Compound  Space group  Case  Functional  Remark  Result  observed
chalcopyrite ZnSnP2  I-42d  (110) surface, 4.0 Å film  PBE  doubtful: it includes the strain energy of another functional's geometry  surface energy 0.63 J/m2  -
Mg2SnO4  Pbam  -  r2SCAN  -  E_form -2.47 eV/atom  -
omeiite (OsAs2)  Pnnm  cobalt-for-osmium substitution, under +0.5% of biaxial strain in the (010) plane, 1 in 8  r2SCAN  -  calculated largest energy gap near the Fermi level 0.463 eV; calculated occupied-unoccupied gap 0.463 eV  undoped OsAs2 (Pnnm): optical gap = 0.9 eV (300 K, direct)
SnPtS4  P2/m  -  PBE+D3(BJ)  doubtful  ⟨ε_∞⟩ 12.33; static refractive index n(0) averaged over directions 3.512  -
Ga2CO  P3m1  neutral lithium at an interstitial site, 36-atom cell  PBEsol  -  greatest distance moved by any host atom 1.055 angstrom  -
chalcopyrite cadmium tin diarsenide  -  (110) facet, 4.3 Å film  HSE06  -  calculated band gap 1.68 eV  bulk CdSnAs2 (chalcopyrite, I-42d): band gap = 0.26 eV
Ga4SeS3  -  sheet  WC  doubtful  CBM depth below vacuum 3.83 eV  -
ZrPtSi2  Pmn2_1  -  MACE-MPA-0 (machine-learned potential)  -  E_form -0.69 eV/atom  -